Calculated properties

ωB97M-V/SMD//B3LYP-D4 predicts that the aqueous cleavage of the Si-O bond of Si(CF3)(OH)2-OSiH3 (a cluster model of a low-k film or a silane's monolayer) by F⁻ (3 further explicit waters, etchant at 1 mol/L, associative path) (remark: this method missed its lab check) has a Gibbs free energy of the reactant complex relative to the separated reactants at 25 °C of 5.7 kJ mol⁻¹, a relative Gibbs energy of TS1 (Si-F formation, 25 °C, separated reactants taken as zero) of 16.8 kJ mol⁻¹, a free energy of the adduct intermediate relative to the isolated reactants at 25 °C of -23.9 kJ mol⁻¹, a ΔG of TS2 vs. separated reactants (Si–O cleavage, 25 °C) of 58.2 kJ mol⁻¹ and a Gibbs free energy change from the separated reactants to the product complex at 25 °C of -10.0 kJ mol⁻¹.
r²SCAN-D4/SMD//B3LYP-D4 predicts that Si-Si scission by F⁻(aq) (Si model cluster: Si(SiH3)(OH)2-SiH3) (4 further explicit waters, etchant at 1 mol/L, associative path) (remark: this method missed its lab check) has a Gibbs free energy of the reactant complex relative to the separated reactants at 25 °C of -0.2 kJ mol⁻¹, a relative Gibbs energy of TS1 (Si-F formation, 25 °C, separated reactants taken as zero) of 38.3 kJ mol⁻¹, a Gibbs free energy of the first intermediate (adduct) relative to the separated reactants at 25 °C of 23.0 kJ mol⁻¹, a ΔG(TS2, Si–Si cleavage) vs. separated reactants at 25 °C of 35.1 kJ mol⁻¹, a relative Gibbs energy ΔG of INT2 (bond cleaved, incoming group bound to the central atom, 25 °C, separated reactants as zero) of 14.8 kJ mol⁻¹ and a Gibbs free energy change from the separated reactants to the product complex at 25 °C of -88.7 kJ mol⁻¹.
ωB97M-V/C-PCM//B3LYP-D4 gives water-induced Ge–Si bond scission in aqueous Ge(SiH3)(OH)2-SiH3 (a molecular model of SiGe) (no further explicit waters, etchant at 1 mol/L, direct path with no adduct) (remark: this method missed its lab check) a Gibbs free energy of the reactant complex relative to the separated reactants at 25 °C of 9.6 kJ mol⁻¹, a ΔG_TS vs. isolated reactants (Ge–O formation + Ge–Si scission + H transfer, T = 25 °C) of 183.7 kJ mol⁻¹ and a Gibbs free energy change from the separated reactants to the product complex at 25 °C of -17.0 kJ mol⁻¹.
ωB97M-V/SMD//B3LYP-D4 predicts that Ge-Ge bond cleavage in Ge(OH)F2-GeH3 (a cluster model of germanium) by HF2⁻ in aqueous solution (3 further explicit waters, etchant at 1 mol/L, associative path) (remark: this method missed its lab check) has a Gibbs free energy of the reactant complex relative to the separated reactants at 25 °C of 22.8 kJ mol⁻¹, a Gibbs free energy of the first intermediate (adduct) relative to the separated reactants at 25 °C of 3.6 kJ mol⁻¹, a Gibbs free energy of TS2 (Ge–F bond formation and 3 H transfers) relative to the separated reactants at 25 °C of 44.2 kJ mol⁻¹, a relative Gibbs energy of the adduct INT2 (25 °C, separated reactants as zero) of 6.9 kJ mol⁻¹, a Gibbs energy of the third transition state relative to the separated reactants (Ge-Ge breaks and H transfer, 25 °C) of 134.3 kJ/mol and a Gibbs energy at 25 °C of the third reaction intermediate (bond broken, new group bonded to the center) minus that of the separated reactants of 115.6 kJ mol⁻¹.
ωB97M-V/SMD//B3LYP-D4 predicts that the aqueous cleavage of the Ge-O bond of Ge(OH)3-OGe(OH)3 (a cluster model of GeO2) by H3PO4 (no further explicit waters, etchant at 1 mol/L, associative path) (remark: this method missed its lab check) has a Gibbs free energy of the reactant complex relative to the separated reactants at 25 °C of -8.6 kJ mol⁻¹, a ΔG‡(TS1) vs. separated reactants (Ge–O formation + H transfer, 25 °C) of 25.7 kJ mol⁻¹, a free energy of the adduct intermediate relative to the isolated reactants at 25 °C of 20.9 kJ mol⁻¹, a ΔG of TS2 vs. separated reactants (Ge–O cleavage, 25 °C) of 21.5 kJ mol⁻¹ and a Gibbs free energy change from the separated reactants to the product complex at 25 °C of 3.1 kJ mol⁻¹.
ωB97M-V/SMD//B3LYP-D4 gives the aqueous oxidation of the Cd-S bond of Cd(OH)(H2O)2-SH (a cluster model of CdS) by Br2 (3 further explicit waters, etchant at 1 mol/L, multistep oxidation) (remark: this method missed its lab check; includes the metal's uptake of water; the metal may hold too few waters) a Gibbs free energy of the reactant complex relative to the separated reactants at 25 °C of 8.4 kJ mol⁻¹, a ΔG_rel of the first intermediate vs. separated reactants, bond still intact, metal without any new group except water, 25 °C of -36.1 kJ mol⁻¹, a G_rel of TS2 (Br–Br scission + 2 H transfers, 25 °C, zero at isolated reactants) of -27.6 kJ mol⁻¹, a ΔG_INT2 vs. infinitely separated reactants, intact bond and no new non-aqua ligand at the metal after oxidant scission, 25 °C of -156.7 kJ mol⁻¹, a Gibbs free energy of TS3 (Cd-Br bond formation) relative to the separated reactants at 25 °C of -145.0 kJ mol⁻¹ and a Gibbs energy of the third intermediate relative to the separated reactants (with the bond whole and a new group other than water on the metal after the oxidant has split, 25 °C) of -171.3 kJ/mol.
ωB97M-V/SMD//B3LYP-D4 predicts that the acid-hydrolytic breaking of the Si-H bond of Si(SiH3)2(OH)-H by H3O⁺ in water, a cluster representing silicon (3 further explicit waters, etchant at 1 mol/L, direct path with no adduct) (remark: this method missed its lab check; probably too high, as the hydronium must stay beside the bond) has a Gibbs free energy of the reactant complex relative to the separated reactants at 25 °C of 29.8 kJ mol⁻¹, a Gibbs free energy of activation for Si–O bond formation, Si–H bond cleavage and 2 H transfers at 25 °C relative to the separated reactants of 115.4 kJ mol⁻¹ and a Gibbs free energy change from the separated reactants to the product complex at 25 °C of -34.1 kJ mol⁻¹.
ωB97M-V/SMD//B3LYP-D4 predicts that the aqueous cleavage of the Si-O bond of Si(OSiH3)F2-OSiH3 (a cluster model of SiO2) by acid hydrolysis with H3O⁺ (1 further explicit water, etchant at 1 mol/L, associative path) (remark: this method missed its lab check; with so few waters the separated reactants lie too high, so the etchant seems too reactive) has a Gibbs free energy of the reactant complex relative to the separated reactants at 25 °C of 40.1 kJ mol⁻¹, a Gibbs free energy of the first intermediate (adduct) relative to the separated reactants at 25 °C of 83.6 kJ mol⁻¹, a TS2 free energy referenced to the free reactants (H-transfer step, T = 25 °C) of 105.3 kJ mol⁻¹, a relative Gibbs energy of the adduct INT2 (25 °C, separated reactants as zero) of 87.8 kJ mol⁻¹, a relative free energy ΔG of the adduct INT3 at 25 °C with the separated reactants as reference of 88.5 kJ mol⁻¹ and a Gibbs free energy of TS3 (H transfer) relative to the separated reactants at 25 °C of 100.1 kJ mol⁻¹.
DLPNO-CCSD(T)/CBS//B3LYP-D4 plus ωB97M-V/SMD solvation gives Si-P bond hydrolysis of Si(OH)3-PH2 (cluster model of P-doped silicon) in water (3 further explicit waters, in pure water, associative path) (remark: this method missed its lab check) a Gibbs free energy of the reactant complex relative to the separated reactants at 25 °C of 14.4 kJ mol⁻¹, a relative Gibbs energy of TS1 (Si-O formation, 25 °C, separated reactants taken as zero) of 58.4 kJ mol⁻¹, a Gibbs free energy of the first intermediate (adduct) relative to the separated reactants at 25 °C of 54.9 kJ mol⁻¹, a relative Gibbs energy of TS2 (Si-P cleavage and H transfer, 25 °C, separated reactants = 0) of 94.9 kJ mol⁻¹, a relative Gibbs energy ΔG of INT2 (bond cleaved, incoming group bound to the central atom, 25 °C, separated reactants as zero) of 67.3 kJ mol⁻¹ and a Gibbs free energy of TS3 (H transfer) relative to the separated reactants at 25 °C of 75.7 kJ mol⁻¹.
LC-ωPBE-D3(BJ)/SMD//B3LYP-D4 predicts that hydrolytic cleavage of the titanium–oxygen bond of the TiO2 model compound Ti(OH)2F-OTi(OH)3 by H3O⁺ in aqueous acid (3 further explicit waters, etchant at 1 mol/L, hydrolysis) (remark: this method missed its lab check; includes the metal's uptake of water; the metal may hold too few waters; forms with a further bridge, which can be much lower, were left out) has a Gibbs free energy of the reactant complex relative to the separated reactants at 25 °C of -17.4 kJ mol⁻¹, a Gibbs energy of the activated complex for titanium–oxygen bond rupture minus that of the isolated reactants at 25 °C of 22.7 kJ mol⁻¹ and a Gibbs free energy change from the separated reactants to the product complex at 25 °C of 9.9 kJ mol⁻¹.
PBE0-D3(BJ)/SMD//B3LYP-D4 predicts that H3O⁺-assisted cleavage of the Ge–O bond by HF in water for the Ge(SiH3)3-OH cluster model of SiGe (3 further explicit waters, etchant at 1 mol/L, its parts already together, associative path) (remark: this method missed its lab check) has a Gibbs free energy of the reactant complex relative to the separated reactants at 25 °C of 5.6 kJ mol⁻¹, a free energy of the adduct intermediate relative to the isolated reactants at 25 °C of 19.0 kJ mol⁻¹ and a Gibbs free energy change from the separated reactants to the product complex at 25 °C of 4.2 kJ mol⁻¹.
ωB97M-V/C-PCM//B3LYP-D4 predicts that the aqueous-phase reaction of HF2⁻ with SiH2(SiH3)-SiH3 (Si cluster model) that breaks the Si-Si bond (6 further explicit waters, etchant at 1 mol/L, associative path) (remark: this method missed its lab check) has a Gibbs free energy of the reactant complex relative to the separated reactants at 25 °C of 41.7 kJ mol⁻¹, a relative Gibbs energy of TS1 (Si-F formation, 25 °C, separated reactants taken as zero) of 89.2 kJ mol⁻¹, a Gibbs free energy of the first intermediate (adduct) relative to the separated reactants at 25 °C of 69.7 kJ mol⁻¹, a relative Gibbs energy ΔG of INT2 (bond cleaved, incoming group bound to the central atom, 25 °C, separated reactants as zero) of 102.8 kJ mol⁻¹, a Gibbs energy at 25 °C of the third reaction intermediate (bond broken, new group bonded to the center) minus that of the separated reactants of 105.2 kJ mol⁻¹ and a Gibbs free energy change from the separated reactants to the product complex at 25 °C of -53.6 kJ mol⁻¹.
r²SCAN-D4/SMD//B3LYP-D4 predicts that the aqueous cleavage of the Si-As bond of SiF3-AsH2 (a cluster model of arsenic-doped silicon) by water (3 further explicit waters, in pure water, associative path) (remark: this method missed its lab check) has a Gibbs free energy of the reactant complex relative to the separated reactants at 25 °C of 27.3 kJ mol⁻¹, a Gibbs free energy of the first intermediate (adduct) relative to the separated reactants at 25 °C of 9.4 kJ mol⁻¹, a relative Gibbs energy of the adduct INT2 (25 °C, separated reactants as zero) of 10.7 kJ mol⁻¹, a TS3 free energy relative to infinitely separated reactants (Si–As scission with 2 H transfers, T = 25 °C) of 36.6 kJ mol⁻¹ and a Gibbs free energy change from the separated reactants to the product complex at 25 °C of -62.9 kJ mol⁻¹.
PBE0-D3(BJ)/SMD//B3LYP-D4 predicts that the aqueous cleavage of the Si-O bond of Si-OH at a bridgehead of the cage Si(OSiH2O)3SiH (a cluster model of SiO2) by water (3 further explicit waters, in pure water, associative path) (remark: this method missed its lab check) has a Gibbs free energy of the reactant complex relative to the separated reactants at 25 °C of 13.8 kJ mol⁻¹, a Gibbs free energy of the first intermediate (adduct) relative to the separated reactants at 25 °C of 52.3 kJ mol⁻¹, a relative Gibbs energy of the adduct INT2 (25 °C, separated reactants as zero) of 81.5 kJ mol⁻¹, a relative free energy ΔG of the adduct INT3 at 25 °C with the separated reactants as reference of 49.2 kJ mol⁻¹, a Gibbs free energy of the fourth transition state (Si-O bond cleavage) relative to the separated reactants at 25 °C of 53.6 kJ mol⁻¹ and a Gibbs free energy change from the separated reactants to the product complex at 25 °C of 14.0 kJ mol⁻¹.
LC-ωPBE-D3(BJ)/SMD//B3LYP-D4 predicts that the aqueous cleavage of the Si-O bond of Si(CH3)(OH)2-OSiH3 (a cluster model of a low-k organosilicate) by HF (6 further explicit waters, etchant at 1 mol/L, associative path) (remark: this method missed its lab check) has a Gibbs free energy of the reactant complex relative to the separated reactants at 25 °C of 22.8 kJ mol⁻¹, a relative Gibbs energy of TS1 (Si-F formation, 25 °C, separated reactants taken as zero) of 65.2 kJ mol⁻¹, a free energy of the adduct intermediate relative to the isolated reactants at 25 °C of 53.6 kJ mol⁻¹, a relative Gibbs energy of TS2 (Si-O cleavage and H transfer, 25 °C, separated reactants = 0) of 62.9 kJ mol⁻¹ and a Gibbs free energy change from the separated reactants to the product complex at 25 °C of 20.1 kJ mol⁻¹.
r²SCAN-D4/SMD//B3LYP-D4 gives the wet-etch step in which HF, with H3O⁺ present, breaks the Si-Si bond of SiH2-Si on an edge of a ten-atom silicon cluster terminated by H (cluster model of the (100) Si face), in aqueous solution (3 further explicit waters, etchant at 1 mol/L, its parts already together, direct path with no adduct) (remark: this method missed its lab check) a Gibbs free energy of the reactant complex relative to the separated reactants at 25 °C of 30.1 kJ mol⁻¹, a free-energy barrier from the separated reactants for Si–F bond formation and Si–Si bond cleavage with 4 hydrogen transfers at 25 °C of 131.5 kJ mol⁻¹ and a Gibbs free energy change from the separated reactants to the product complex at 25 °C of -13.4 kJ mol⁻¹.
PBE0-D3(BJ)/SMD//B3LYP-D4 predicts that the aqueous Si-N bond-breaking etch reaction between two HF molecules and the SiH(OH)2-NHSiH3 cluster model of SiN_x (3 further explicit waters, etchant at 1 mol/L, its parts already together, associative path) (remark: this method missed its lab check) has a Gibbs free energy of the reactant complex relative to the separated reactants at 25 °C of 20.6 kJ mol⁻¹, a relative Gibbs energy of TS1 (Si-F formation, 25 °C, separated reactants taken as zero) of 47.2 kJ mol⁻¹, a free energy of the adduct intermediate relative to the isolated reactants at 25 °C of -10.0 kJ mol⁻¹ and a Gibbs free energy change from the separated reactants to the product complex at 25 °C of -48.7 kJ mol⁻¹.